Calculated properties

[AM05] NbW [R-3m] (remark: doubtful: it includes the strain energy of another functional's geometry): energy relative to the ordered Cmmm structure = 2.050 meV/atom
[PBE+D3] SnSi3O8 [Immm] (remark: doubtful: it includes the strain energy of another functional's geometry): energy relative to the ordered Cmmm structure = 11.70 meV/atom
[rSCAN] CN2Ti3 [Fmmm] (remark: doubtful: it includes the strain energy of another functional's geometry): energy relative to the ordered Cmmm structure = 1.135 meV/atom
[DFT-LDA] LaSc3N4 [Cmmm], Imma order with 42% unlike pairs: energy relative to the ordered Cmmm structure = 0.000 meV/atom
[PET-OMat-S (machine-learned potential)] Mg4S2SeTe [P2/m]: energy relative to the ordered Cmmm structure = -23.91 meV/atom
[DFT (PBEsol)] TaW [R-3m] (remark: doubtful: it includes the strain energy of another functional's geometry): energy relative to the ordered Cmmm structure = -8.049 meV/atom
[AM05] In2N4ScY [Imma], Imma site ordering, fraction of unlike pairs = 62% (remark: doubtful: it includes the strain energy of another functional's geometry): energy relative to the ordered Cmmm structure = -3.514 meV/atom
[revTPSS] MoW [I41/amd] (remark: doubtful: it includes the strain energy of another functional's geometry): energy relative to the ordered Cmmm structure = -0.049 meV/atom
[DFT (PBE)] Ge2O8SiSn [Immm] (remark: doubtful: it includes the strain energy of another functional's geometry): energy relative to the ordered Cmmm structure = 11.99 meV/atom
[DFT (PBEsol)] F8Mg3Zn [Imm2]: energy relative to the ordered Cmmm structure = 0.060 meV/atom
[WC] MoO6Re [P6/mmm] (remark: doubtful: it includes the strain energy of another functional's geometry): energy relative to the ordered Cmmm structure = 9.494 meV/atom
[WC] MoNb [Pm-3m] (remark: doubtful: it includes the strain energy of another functional's geometry): energy relative to the ordered Cmmm structure = -40.94 meV/atom
[MS2] Na3RbF4 [Imma], Imma order with 50% unlike pairs (remark: doubtful: it includes the strain energy of another functional's geometry): energy relative to the ordered Cmmm structure = 69.05 meV/atom
[DFT (PBE)] NbTi [I41/amd] (remark: doubtful: it includes the strain energy of another functional's geometry): energy relative to the ordered Cmmm structure = 0.205 meV/atom
[DFT (PBE)] HfNb3O8 [Immm] (remark: doubtful: it includes the strain energy of another functional's geometry): energy relative to the ordered Cmmm structure = -41.46 meV/atom
[PET-OMat-S (machine-learned potential)] RuNiAl2 [I4/mmm]: energy relative to the ordered Cmmm structure = 26.72 meV/atom
[SCAN] AlN4Y3 [Cmmm], Immm site ordering, fraction of unlike pairs = 42% (remark: doubtful: it includes the strain energy of another functional's geometry): energy relative to the ordered Cmmm structure = 0.001 meV/atom